DFT results

According to HSE06, interstitial O near the interface of ZrO2/SiO2 on Si(001) (2.4 Å into the amorphous SiO2 from interface 3, the second interface of SiO2 with ZrO2, bonded to 2 Si at charge 0, bonded to 2 Si at charge -2) (remark: one site in one model; the defect moves or rebonds away from this site; not converged with the cell's size; this method missed its lab check) has an effective correlation energy U (charge -1) of -1.03 eV.
At the HISS level, a Ga vacancy near the interface of SiO2 on the polar faces of Al0.25Ga0.75N (5.8 Å into the Al0.25Ga0.75N from interface 1, the metal face, (0001), of Al0.25Ga0.75N against SiO2, at a site bonded to 4 N) (remark: one site in one model; the defect moves or rebonds away from this site; not converged with the cell's size; an unsure charge correction; the same calculation in HSE06 missed its lab check) shows an effective correlation energy U (charge +3) of 0.28 eV.
According to TASK, interstitial hydrogen near the interface between amorphous Al2O3 and monolayer MoS2 (0.3 Å inside 1L MoS2 from interface #2, 1 O neighbours at charge +1, 1 S neighbours at charge -1) (remark: one site in one model; includes a wider rearrangement of the stack; its depth differs with its charge; the same calculation in HSE06 missed its lab check) has an effective correlation energy U (charge 0) of -3.00 eV.
At the r2SCAN level, oxygen in place of carbon close to where SiO2 meets the polar surfaces of the 4H polytype of SiC (3.6 Å into 4H-SiC from interface 2 (C face, (000-1), 4H-SiC/SiO2), site bonded to 4 Si) (remark: one site in one model; the same calculation in HSE06 missed its lab check) shows an effective correlation energy U (charge +1) of -0.21 eV.
At the HSE06 level, C on Hf's site near the interface of monoclinic HfO2(001) on amorphous SiO2 (site 0.4 Å inside monoclinic HfO2, counted from interface 2, coordinated to 7 O) (remark: one site in one model; includes a wider rearrangement of the stack; involves a charge at which the stack's own anions bond to each other; this method missed its lab check) shows an effective correlation energy U (charge +1) of -0.12 eV.
According to HISS, an As vacancy near the interface of HfO2 on In-terminated InAs(001) (5.0 Å into the InAs from interface 1, the upper cation-terminated (001) face of InAs against HfO2, at a site bonded to 4 In) (remark: one site in one model; the same calculation in HSE06 missed its lab check) has an effective correlation energy U (charge +2) of -0.53 eV, an effective correlation energy U (charge +1) of 1.12 eV, an effective correlation energy U (charge 0) of -0.22 eV and an effective correlation energy U (charge -1) of 0.55 eV.
At the HISS level, interstitial H near the Al2O3/InP(001) interface, the InP being In-terminated (1.7 Å into the InP from interface 2, the lower cation-terminated (001) face of InP against Al2O3, bonded to 1 P at charge +1, bonded to 1 P at charge -1) (remark: one site in one model; its depth differs with its charge; the same calculation in HSE06 missed its lab check) shows an effective correlation energy U (charge 0) of -0.25 eV.
At the r2SCAN level, O_i point defect near the interface of a-HfO2 on a-Al2O3 (a-Al2O3, distance to interface 2 = 0.3 Å, q = 0: bonds to 2 Al + 1 Hf, q = -2: bonds to 2 Al + 1 Hf) (remark: one site in one model; includes a wider rearrangement of the stack; the defect moves or rebonds away from this site; not converged with the cell's size; the same calculation in HSE06 missed its lab check) shows an effective correlation energy U (charge -1) of -0.71 eV.
At the HSE06 level, a near-interface interstitial H atom in the Si3N4-on-GaN(1-100) stack (within amorphous Si3N4, 3.4 Å off interface 2, attached to 1 N in charge state q = +1, to 1 Si in charge state q = -1) (remark: one site in one model; the H stays a proton, with its electrons on the stack's own atoms; not converged with the cell's size; this method missed its lab check) shows an effective correlation energy U (charge 0) of -1.84 eV.
At the TASK level, interstitial Si near the interface of HfO2/SiO2 on Si(001) (2.6 Å into the amorphous SiO2 from interface 1, the upper (001) face of Si against SiO2, bonded to 2 O at charge +2, bonded to 1 O + 2 Si at charge -2) (remark: one site in one model; includes a wider rearrangement of the stack; the defect moves or rebonds away from this site; the same calculation in HSE06 missed its lab check) shows an effective correlation energy U (charge 0) of 2.47 eV.
According to HSE06, interstitial Fe near the interface of Si4O5N2 on Si(001) (0.2 Å into the Si from interface 2, bonded to 1 N + 4 Si at charge +2, bonded to 1 N + 5 Si at charge -1) (remark: one site in one model; includes a wider rearrangement of the stack; not converged with the cell's size) has an effective correlation energy U (charge +1) of 2.19 eV and an effective correlation energy U (charge 0) of 0.83 eV.
According to HISS, V_Ga near the interface of pseudomorphic Al0.25Ga0.75N on GaN(0001) (4.2 Å into Al0.25Ga0.75N off interface 1, where GaN presents its Ga face (0001) to Al0.25Ga0.75N, 4×N coordination) (remark: one site in one model; the same calculation in HSE06 missed its lab check) has an effective correlation energy U (charge -1) of 0.52 eV and an effective correlation energy U (charge -2) of 0.47 eV.
At the r2SCAN level, hafnium on the silicon site near the interface of o-Hf0.5Zr0.5O2(100) on a-SiO2 (at a depth of 1.0 Å in amorphous SiO2 from interface 2, 5-fold coordinated by O) (remark: one site in one model; involves a charge at which the stack's own anions bond to each other; the same calculation in HSE06 missed its lab check) shows an effective correlation energy U (charge +1) of -0.63 eV.
According to r2SCAN, interstitial O near the interface of HfO2 on Ge(001) (5.9 Å into the amorphous HfO2 from interface 1, the upper (001) face of Ge against HfO2, bonded to 3 Hf + 1 O at charge 0, bonded to 3 Hf at charge -2) (remark: one site in one model; includes a wider rearrangement of the stack; the defect moves or rebonds away from this site; its depth differs with its charge; the same calculation in HSE06 missed its lab check) has an effective correlation energy U (charge -1) of -1.26 eV.
At the r2SCAN level, interstitial O near the Al2O3/In0.5Ga0.5As(001) interface, the In0.5Ga0.5As being As-terminated (0.4 Å into the In0.5Ga0.5As from interface 1, the upper As-terminated (001) face of In0.5Ga0.5As against Al2O3, bonded to 3 Al at charge 0, bonded to 3 Al at charge -2) (remark: one site in one model; the defect moves or rebonds away from this site; its depth differs with its charge; the same calculation in HSE06 missed its lab check) shows an effective correlation energy U (charge -1) of 1.42 eV.
At the HSE06+D3(BJ) level, interstitial H near the interface of amorphous HfO2 on monolayer MoS2 (0.4 Å into the monolayer MoS2 from interface 2, bonded to 1 O at charge +1, bonded to 1 S at charge -1) (remark: one site in one model; this method missed its lab check) shows an effective correlation energy U (charge 0) of -2.57 eV.
According to r2SCAN, O_i point defect near the interface of a-HfO2 on a-InGaZn4O7 (position 0.3 Å into a-HfO2 from interface 2, 1 O nearest neighbours at charge +2, 1 Hf + 1 In + 1 Zn nearest neighbours at charge -2) (remark: one site in one model; includes a wider rearrangement of the stack; the defect moves or rebonds away from this site; not converged with the cell's size; the same calculation in HSE06 missed its lab check) has an effective correlation energy U (charge -1) of -0.26 eV.
At the r2SCAN+rVV10 level, interstitial hydrogen near the interface between amorphous HfO2 and monolayer WS2 (0.4 Å inside 1L WS2 from interface #1, 1 O neighbours at charge +1, 1 Hf neighbours at charge -1) (remark: one site in one model; its depth differs with its charge; the same calculation in HSE06 missed its lab check) shows an effective correlation energy U (charge 0) of -3.27 eV.
At the TASK level, an As-site vacancy near the interface of Al2O3 atop As-terminated GaAs(001) (6.5 Å into the GaAs from interface 1, the upper As-terminated (001) face of GaAs against Al2O3, at a site bonded to 4 Ga) (remark: one site in one model; not converged with the cell's size; the same calculation in HSE06 missed its lab check) shows an effective correlation energy U (charge 0) of 0.03 eV.
At the r2SCAN level, a Ge vacancy near the interface of HfO2/SiO2 on Si0.5Ge0.5(001) pseudomorphically strained to Si (1.7 Å into the Si0.5Ge0.5 from interface 1, the upper (001) face of Si0.5Ge0.5 against SiO2, site bonded to 4 Si) (remark: one site in one model; a nearby site is lower; a lower state of another sort isn't counted; includes a wider rearrangement of the stack; not converged with the cell's size; the same calculation in HSE06 missed its lab check) shows an effective correlation energy U (charge -1) of 0.47 eV.
At the HSE06 level, an O vacancy near the interface of HfO2 on GaN(0001) (1.9 Å into the amorphous HfO2 from interface 2, the N face, (000-1), of GaN against HfO2, at a site bonded to 2 Hf) (remark: one site in one model; this method missed its lab check) shows an effective correlation energy U (charge 0) of 0.09 eV and an effective correlation energy U (charge -1) of 0.39 eV.
According to HSE06, Zn on Si's site near the interface of amorphous SiO2 on amorphous InGaZnO4 (1.0 Å into the amorphous SiO2 from interface 1, at a site bonded to 4 O) (remark: one site in one model; includes a wider rearrangement of the stack; involves a charge at which the stack's own anions bond to each other; not converged with the cell's size; this method missed its lab check) has an effective correlation energy U (charge +1) of 1.90 eV and an effective correlation energy U (charge 0) of -2.36 eV.
According to HISS, N on O's site in amorphous In-Ga-Zn oxide (In:Ga:Zn = 1:4:1) (mean over sites) (remark: a learned potential made the glass; not checked against measurements, and a related check on crystals missed; a single hole may be bound too weakly) has an effective correlation energy U of 0.16 eV.
According to HSE06, substitutional N on an O site near the amorphous Al2O3/amorphous InGaZnO4 interface (at a depth of 1.4 Å in amorphous Al2O3 from interface 2, 3-fold coordinated by Al) (remark: one site in one model; includes a wider rearrangement of the stack; not converged with the cell's size; this method missed its lab check) has an effective correlation energy U (charge +2) of -0.69 eV.
At the r2SCAN level, the N_O defect in a-In-Ga-O (In/Ga = 1/5) (O site originally coordinated by three Ga atoms at 1.84, 1.91 and 1.95 Å) (remark: a learned potential made the glass; not checked against measurements, and a related check on crystals missed; a single hole may be bound too weakly; one site in one model) shows an effective correlation energy U of 0.35 eV.
According to TASK, oxygen vacancy near the Al2SiO5/GaN(0001) interface (interface 1, GaN (0001) (Ga face)/amorphous Al2SiO5, d = 2.6 Å into the Al2SiO5, site bonded to 2 Si atoms) (remark: one site in one model; a nearby site is lower; a lower state of another sort isn't counted; includes a wider rearrangement of the stack; not converged with the cell's size; a lower structure may be missing; the same calculation in HSE06 missed its lab check) has an effective correlation energy U (charge +1) of -0.70 eV.
At the HISS level, a near-interface interstitial H atom in the Al2O3-on-Al0.25Ga0.75N(0001) stack (5.0 Å into the Al0.25Ga0.75N from interface 2, the N face, (000-1), of Al0.25Ga0.75N against Al2O3, bonded to 1 N at charge +1, bonded to 2 Al + 1 Ga at charge -1) (remark: one site in one model; the same calculation in HSE06 missed its lab check) shows an effective correlation energy U (charge 0) of -2.85 eV.
According to HISS, an N vacancy near the interface of SiO2 on the polar faces of GaN (3.2 Å into the GaN from interface 2, the N face, (000-1), of GaN against SiO2, at a site bonded to 4 Ga) (remark: one site in one model; not converged with the cell's size; the same calculation in HSE06 missed its lab check) has an effective correlation energy U (charge +2) of -0.11 eV and an effective correlation energy U (charge +1) of 2.36 eV.
At the r2SCAN level, a Ge monovacancy in the vicinity of the Si0.75Ge0.25(110)/SiO2 interface with Si0.75Ge0.25 epitaxially strained to Si (2.9 angstroms inside the Si0.75Ge0.25 from interface 1, at a site with 1 Ge and 3 Si bonds) (remark: one site in one model; a nearby site is lower; a lower state of another sort isn't counted; not converged with the cell's size; the same calculation in HSE06 missed its lab check) shows an effective correlation energy U (charge 0) of 0.56 eV.
According to HSE06, Zn on Al's site near the interface of amorphous Al2O3 on amorphous InGaZn4O7 (5.1 Å into the amorphous Al2O3 from interface 2, at a site bonded to 5 O) (remark: one site in one model; includes a wider rearrangement of the stack; involves a charge at which the stack's own anions bond to each other; not converged with the cell's size; this method missed its lab check) has an effective correlation energy U (charge 0) of -1.16 eV.